When a neutral Ru-on-Nb antisite (Ru(Nb)) in Nb2RuIr9 [P4/mmm] (48-atom supercell, elemental reference states) is calculated with r2SCAN+SOC (remark: doubtful: it includes the strain energy of another functional's geometry), the E_form is 2.7 eV.

When a neutral Ge-on-Al antisite (Ge(Al)) (4-fold site) in LaAgAl4Ge2 [R-3m] (32-atom supercell, elemental reference states) is calculated with LAK (remark: doubtful: it includes the strain energy of another functional's geometry), the E_form is 1.1 eV.

When a neutral Al-on-Co antisite (Al(Co)) in CoNiCu3Al5 [P4mm] (40-atom supercell, elemental reference states) is calculated with PBEsol, the E_form is 2.1 eV.

We ran PET-MAD-S 1.6 (machine-learned potential) on a neutral Ru-on-Pt antisite (Ru(Pt)) (site 2 of 5) in RuPt14Pd [P4/mmm] (32-atom supercell, elemental reference states) and found that its E_form is 0.5 eV.

When a neutral Ba monovacancy (V(Ba)) (9-fold site) in Ba8IrO2 [P-1] (33-atom supercell, elemental reference states) is calculated with r²SCAN, the E_form is 1.8 eV.

We ran r²SCAN on a neutral Bi monovacancy (V(Bi)) in CaBi2O6 [P42/mnm] (36-atom supercell, elemental reference states) and found that its E_form is 10.5 eV.

When a neutral Hf vacancy (site 2 of 3) in Sc3Hf5N8 [R-3m] (32-atom cell, from the pure elements) is calculated with r2SCAN+SOC (remark: doubtful: it includes the strain energy of another functional's geometry), the E_form is 2.7 eV.

We ran vdW-DF3-opt1 on a neutral Ti-on-Zr antisite (Ti(Zr)) (site 2 of 2) in ZrTiN2 [P-3m1] (48-atom supercell, elemental reference states) (remark: doubtful: it includes the strain energy of another functional's geometry) and found that its E_form is 0.2 eV.

We ran PBEsol on a neutral Sb monovacancy (V(Sb)) (site 4 of 4) in In6AlSb7 [I-4m2] (28-atom supercell, elemental reference states) and found that its E_form is 1.8 eV.

When a neutral Zn vacancy (site 2 of 6) in Mg3Zn8Ga [Cm] (36-atom cell, from the pure elements) is calculated with PET-OMAD-S (machine-learned potential), the E_form is 0.4 eV.

When a neutral Ba monovacancy (V(Ba)) (next to 2 Pt and 1 Rh) in Ba8RhPt3 [R-3m] (24-atom supercell, elemental reference states) is calculated with HSE06 (remark: doubtful: it includes the strain energy of another functional's geometry), the E_form is 2.6 eV.

When a neutral native O interstitial (O(i)) in silver aluminate (AgAlO2) [I-42d] (32-atom supercell, elemental reference states) is calculated with PBEsol, the E_form is 0.8 eV.